Simulation summary

Crystal & Space group & Case & Functional & Result \\
\hline
MgB₂H₈ & P4₂nm & (100) in-plane biaxial strain of +1% & optB86b-vdW & effective mass of electrons 0.63 m_0 \\
MoHfO₅ & Pmn2₁ & +2.4% axial strain along [010] at fixed cross-section & HSE06@PBE & theoretical smallest direct gap 2.373 eV \\
Si₄GeC₃ & P-43m & - & SevenNet-0 (machine-learned potential) & mean atomic volume 12.7 Å³ per atom \\
TaPb₂RuO₆ & Fm-3m & - & DFT (r2SCAN) & D(E) averaged from about 0.2 eV below to about 0.2 eV above E_F 0.312 states/eV per atom; electron spin polarization in an energy window around E_F -99.74 %; maximum site-projected spin moment 0.803 μB \\
NiCoGeSi & P2₁ & (001) in-plane biaxial strain of -0.8% & WC & D(E) averaged from about 0.2 eV below to about 0.2 eV above E_F 0.431 states/eV per atom; energy difference ΔE with respect to the unstrained lattice 1.208 meV atom⁻¹; half-trace of the in-plane stress tensor (compression negative) -2.280 GPa \\
Ge3Si5 & Amm2 & +2% biaxial strain in the (100) plane & DFT (r2SCAN) & m_h* (harmonic average over directions) 0.162 m_0 \\
ScInGa2O6 & R3 & +2% biaxial strain in the (0001) plane & MACE-MPA-0+D3(BJ) (machine-learned potential) & mean atomic volume 11.2 Å³ per atom \\
Sn2GeTe3 & P-3m1 & +1% biaxial strain in the (0001) plane & MS2 & mean atomic volume 29.4 Å³ per atom \\
Mo3VS8 & P-6m2 & -3% biaxial strain in the (0001) plane & PBE+D3(BJ) & strain along the (0001) plane normal 1.167 % \\
TiHfPb₂O₆ & R3m & (11-20) in-plane biaxial strain of +1.5% & DFT-PBEsol & cell parameter a 5.729 Å; c 14.28 Å; density 9.164 g cm⁻³; average nearest-neighbour interatomic distance 2.055 Å; minimum first-shell coordination distance d_min of Hf 1.999 Å; distance from hafnium to the furthest atom in its first coordination sphere 2.200 Å \\
o-hafnium oxide & Pca2₁ & (001) in-plane biaxial strain of +1.5% & DFT-PBE & m_h* (harmonic average over directions) 1.905 m_0; energy difference ΔE with respect to the unstrained lattice 6.095 meV atom⁻¹; half-trace of the in-plane stress tensor (compression negative) 5.828 GPa \\
IGZO & R3m & -4.5% axial strain along [0001] at fixed cross-section & MACE-MPA-0 (machine-learned potential) & energy difference ΔE with respect to the unstrained lattice 19.10 meV atom⁻¹; tension-positive uniaxial stress -11.47 GPa \\